Calculated properties

Ag6Al (C2/m), (001) slab, thickness t = 12.6 Å / MACE-MPA-0 (machine-learned potential) / specific surface energy 0.88 J/m2
NbFeNi2 (I4/mmm), (100) slab, thickness t = 7.2 Å / HSEsol (remark: doubtful: it includes the strain energy of another functional's geometry) / specific surface energy 2.60 J/m2
ordered Rb0.4Na0.6Br (C2/m), (010) slab, thickness t = 8.9 Å / r2SCAN+D3(BJ)-ATM / specific surface energy 0.32 J/m2
TlAsTe2 (R3m), (11-20) slab, thickness t = 4.2 Å / HSE03 (remark: doubtful: it includes the strain energy of another functional's geometry) / specific surface energy 0.09 J/m2
ScAgSn (P6_3mc), (10-10) slab, thickness t = 15.8 Å / PET-MAD-S 1.6 (machine-learned potential) / specific surface energy 1.39 J/m2
Tl6SePo2 (C2/m), (100) surface, 8.9 Å film / GGA-PBEsol / specific surface energy 0.18 J/m2
Mn3N2 (R-3c), (0001) slab, thickness t = 6.8 Å / r2SCAN+rVV10 (remark: doubtful: it includes the strain energy of another functional's geometry) / specific surface energy 1.63 J/m2
TiMo3 (Fm-3m), (110) slab, thickness t = 11.0 Å / HSE (remark: doubtful: it includes the strain energy of another functional's geometry) / specific surface energy 2.83 J/m2
RuNiCuAl2 (I4mm), (100) slab, thickness t = 8.9 Å / r²SCAN / specific surface energy 2.44 J/m2
Mg4Pd5Au (P4/mmm), (110) slab, thickness t = 9.1 Å / HSE (remark: doubtful: it includes the strain energy of another functional's geometry) / specific surface energy 1.10 J/m2
VW2CN2 (P-6m2), (11-20) surface, 8.5 Å film / optB88-vdW (remark: doubtful: it includes the strain energy of another functional's geometry) / specific surface energy 3.39 J/m2
In5PAs2Sb2 (I-4m2), (100) slab, thickness t = 8.8 Å / GGA-PBEsol / specific surface energy 0.48 J/m2
Ti5CrN6 (C2/m), (010) slab, thickness t = 8.9 Å / r²SCAN (remark: not the ground state) / specific surface energy 2.88 J/m2
WMo2Ge6 (Immm), (010) slab, thickness t = 16.4 Å / DFT-LDA (remark: doubtful: it includes the strain energy of another functional's geometry) / specific surface energy 1.85 J/m2
WInO4 (Cmmm), (010) slab, thickness t = 14.1 Å / r²SCAN / specific surface energy 0.81 J/m2
YPd3Au4 (Immm), (100) surface, 9.9 Å film / GGA-PBEsol / specific surface energy 1.50 J/m2
VSn (I4/mmm), (001) slab, thickness t = 22.3 Å / BLYP (remark: doubtful: it includes the strain energy of another functional's geometry) / specific surface energy 0.28 J/m2
Mg6Ga2N (Fm-3m), (111) surface, 19.8 Å film / DFT-LDA (remark: doubtful: it includes the strain energy of another functional's geometry) / specific surface energy 0.80 J/m2
AgAlS2 (Pna21), (010) surface, 15.7 Å film / DFT-LDA (remark: doubtful: it includes the strain energy of another functional's geometry) / specific surface energy 0.59 J/m2
PbSn2S2Se (Cmc2_1), (110) slab, thickness t = 11.3 Å / HSE (remark: doubtful: the cell's symmetry or starting geometry may have kept it from a lower structure) / specific surface energy 0.03 J/m2
PtPd2Cu (Cmcm), (001) slab, thickness t = 9.6 Å / r2SCAN-L (remark: doubtful: it includes the strain energy of another functional's geometry) / specific surface energy 1.60 J/m2
FeIr2Pt (I-4m2), (100) slab, thickness t = 5.7 Å / PET-OMat-S (machine-learned potential) / specific surface energy 2.50 J/m2
Ni2SnSb (P-6m2), (11-20) slab, thickness t = 3.9 Å / MACE-MPA-0 (machine-learned potential) / specific surface energy 0.86 J/m2
Ni8Sn2Sb (Immm), (001) slab, thickness t = 16.4 Å / GGA-PBEsol / specific surface energy 2.07 J/m2